{"formula": "C4H5N3O5", "sg": "#2", "case": "under 2 GPa", "xc": "DFT-r2SCAN", "remark": "doubtful", "reciprocal of the direction-averaged inverse hole effective mass [mₑ]": 2.951}
{"formula": "ordered Mo0.5W0.5RuCo2", "sg": "#38", "xc": "MACE-MPA-0 (machine-learned potential)", "wavenumber of the lowest-lying optical phonon at the Brillouin zone centre (negative if imaginary) [cm^-1]": 97.31}